- HfF₄ in the amorphous phase, reaction Hf(py)* + pyridine(g) → Hf(py)2* (py = pyridine) at a top Hf atom (originally bonded to 6 F), 1.39 nm² surface cell: rev-vdW-DF2//r²SCAN+rVV10 (remark: not checked against measurements; a state may be metastable; one site of one small amorphous model) reaction energy of ligand uptake -0.84 eV
- F segregated at the Σ3 (112)[1-10] symmetric tilt grain boundary in fcc Ir, substitutional at the most compressed Ir site, one solute per 0.72 nm²: r²SCAN (remark: this method missed its lab check) segregation energy relative to a substitutional site in bulk Ir (negative = favorable segregation) 0.06 eV
- reaction Al(N(CH3)2)2(Cp)* → Al(N(CH3)2)(Cp)* + N(CH3)2* on Al-terminated Al3Ti(110): harmonic transition-state theory on optB88-vdW//rev-vdW-DF2 (remark: the same calculation in rev-vdW-DF2 missed its lab check on barriers) log10(kf/s⁻¹) at 200 °C 8.8, log10(kf/s⁻¹) at 300 °C 9.6, log10(kf/s⁻¹) at 400 °C 10.2, base-10 logarithm of the per-site reverse rate constant in s⁻¹ at 300 °C and unit coverages 5.0, log10 of the reactive sticking coefficient at 300 °C 0.0
- cubic NiAl in Pm-3m, no. 221, Nb_Ni: PBEsol + defect scattering theory (remark: not checked against measurements) Δρ0/c in the dilute limit 19.6 μΩ cm per at.%
- fluorinated α-Al₂O₃(0001) with 15.3 F/nm², reaction Al(OH)2* + F* → Al vacancy + AlF(OH)2(g) at a top Al atom (originally bonded to 3 O and 3 F), 1.37 nm² surface cell: RPBE//r²SCAN+rVV10 (remark: not checked against measurements) energy cost of releasing the etch product from the surface into the gas phase 2.56 eV
- SiGe (F-43m) with Al on 1.56% of the Ge sites (3.7×10²⁰ cm⁻³), ordered alloy, periodic array of neutral dopants, at the undoped r2SCAN lattice, no spin-orbit coupling: TASK on r²SCAN geometries (remark: the same calculation in HSE06 missed its lab check) calculated bandgap shift of the undoped host with the same number of holes and a uniform compensating background 0.009 eV, optical effective mass m*_opt of the dopant-free host with as many holes and a uniform neutralizing background 0.273 m_0, bare plasma frequency ωp of the pristine host at equal hole density in a uniform neutralising background 1.36 eV
- cubic InP in F-43m, no. 216, Cd_In, optimal growth conditions for doping, Cd at -0.04 eV and In at -0.47 eV on a chemical-potential scale where the pure elements are 0: r²SCAN+rVV10 with HSE06 band edges + a hydrogenic model with r²SCAN's band mass (remark: not checked against measurements) E_f(q = 0, EF = E_VBM) 1.08 eV
- 3-atom Cu cluster on bare Si0.5Ge0.5(100), with buckled dimers (p(2×2)), lowest-energy geometry found, no chemical reaction with the support: GGA-PBEsol (remark: the same calculation in r2SCAN+rVV10 missed its lab check; may include a change of the surface itself; an atom lies within the surface) cluster binding energy per atom vs. separated adatoms on the surface (positive = bound) 0.44 eV, excess energy per atom relative to the bulk metal 0.71 eV, average energy per atom needed to remove all atoms of the cluster from the surface to vacuum as free atoms 3.37 eV
- clean strained Ge(001)-(2×1), ε∥ = −3.0%, reaction AsH3(g) → AsH2* + H* (dissociative adsorption) at the two atoms of one dimer (bare Ge and bare Ge), 2.41 nm² surface cell: r²SCAN+rVV10 (remark: this method missed its lab check on barriers) activation energy from the adsorbed state 0.76 eV, ETS relative to separated reactants -0.07 eV, Ea,rev 1.66 eV
- gaseous Ga(EtCp)Me⁺, cation of: (ethylcyclopentadienyl)(methyl)gallium: ωB97M-V//ωB97X-D3(BJ) GS spin multiplicity 1
- midpoint configuration between AbC AcB and AbC BaC in antiparallel-stacked bilayer SnS₂, strain: -4% biaxial, stacking order: bottom → top, anions: uppercase: HSE06-D3(BJ) on r²SCAN+rVV10 geometries (remark: not checked against measurements; sensitive to the layer spacing, which this method didn't relax) relative energy ΔE (reference: AbC AcB stacking) 19.66 meV per unit cell
- reaction cyclo[C(C)CCC(CC)CHCH]* → cyclo[C(C)CCC(C)CHCH]* + C* on Ru(10-15): optB88-vdW//rev-vdW-DF2 (remark: the same calculation in rev-vdW-DF2 missed its lab check) ETS − EIS, with the adsorbed reactant as initial state 1.70 eV